{"compound": "HfZrTaS6", "space_group": "P312", "system": "sheet, 1-layer", "method": "r²SCAN+D3(BJ)", "cleavage energy [J/m²]": 0.38}
{"compound": "InSiTe3", "space_group": "P-31m", "system": "sheet, 1 layer", "method": "HSE06+D3", "cleavage energy [J/m²]": 0.20}
{"compound": "Ag2TeI6", "space_group": "P-31m", "system": "sheet, 2-layer stack", "method": "HSE06+D3", "cleavage energy [J/m²]": 0.14}
{"compound": "beta-TeI", "system": "sheet, 1-layer", "method": "DFT-LDA", "cleavage energy [J/m²]": 0.29}
{"compound": "MgWO4", "space_group": "C2/c", "system": "sheet, 1 layer", "method": "r²SCAN+D3(BJ)", "cleavage energy [J/m²]": 0.43}
{"compound": "HfZr2S6", "space_group": "R-3", "system": "sheet, 1-layer", "method": "HSE06+D3", "cleavage energy [J/m²]": 0.24}
{"compound": "CaBi2O4", "space_group": "R-3m", "system": "sheet, 2-layer stack", "method": "rev-vdW-DF2", "cleavage energy [J/m²]": 0.23}
{"compound": "GeSiS3", "space_group": "P21/c", "system": "sheet, 2-layer stack", "method": "r²SCAN+rVV10", "cleavage energy [J/m²]": 0.29}
{"compound": "Sn2PtS6", "space_group": "C2/m", "system": "sheet, 2-layer stack", "method": "rVV10", "cleavage energy [J/m²]": 0.40}
{"compound": "Ni2SeS3", "space_group": "P-3m1", "system": "sheet, 2-layer stack", "method": "r²SCAN+D3(BJ)", "cleavage energy [J/m²]": 0.57}
{"compound": "TaNi2Te2", "space_group": "Pnma", "system": "sheet, 2 layers", "method": "rVV10", "cleavage energy [J/m²]": 0.48}
{"compound": "NpO2F2", "space_group": "R-3m", "system": "sheet, 1-layer", "method": "r²SCAN+rVV10", "cleavage energy [J/m²]": 0.19}
{"compound": "WMoS4", "space_group": "Cm", "system": "sheet, 2-layer stack", "method": "DFT-LDA", "cleavage energy [J/m²]": 0.33}
{"compound": "orthorhombic Sb2Se3", "space_group": "Pnma", "system": "sheet, 1-layer", "method": "PET-MAD-S 1.6+D3(BJ) (machine-learned potential)", "cleavage energy [J/m²]": 0.44}
{"compound": "PtTe2", "space_group": "P63mc", "system": "sheet, 1-layer", "method": "r²SCAN+D3(BJ)", "cleavage energy [J/m²]": 0.47}
{"compound": "Hf2Zr2TiSe10", "space_group": "Cm", "system": "sheet, 2-layer stack", "method": "rVV10", "cleavage energy [J/m²]": 0.42}
{"compound": "SrH2S2", "space_group": "P-3m1", "system": "sheet, 2-layer stack", "method": "DFT-LDA", "cleavage energy [J/m²]": 0.33}
{"compound": "Ca3Cu2O4Br2", "space_group": "I4/mmm", "system": "sheet, 1-layer", "method": "r²SCAN+D3(BJ)", "cleavage energy [J/m²]": 0.34}
{"compound": "PtNb2S4Se2", "space_group": "C2/m", "system": "sheet, 2-layer stack", "method": "r²SCAN+D3(BJ)", "cleavage energy [J/m²]": 0.47}
{"compound": "ZrTiS4", "space_group": "P2/m", "system": "sheet, 2-layer stack", "method": "BEEF-vdW", "cleavage energy [J/m²]": 0.23}
{"compound": "Hf2Zr2VSe10", "space_group": "C2/m", "system": "sheet, 2-layer stack", "method": "rVV10", "cleavage energy [J/m²]": 0.44}
{"compound": "Ga2SeS", "space_group": "Cm", "system": "sheet, 1-layer", "method": "rVV10", "cleavage energy [J/m²]": 0.31}
{"compound": "WSSe", "space_group": "Pmma", "system": "sheet, 1-layer", "method": "r²SCAN+D3(BJ)", "cleavage energy [J/m²]": 0.46}
{"compound": "MoSTe", "space_group": "Pmmn", "system": "sheet, 2 layers", "method": "HSE06+D3", "cleavage energy [J/m²]": 0.35}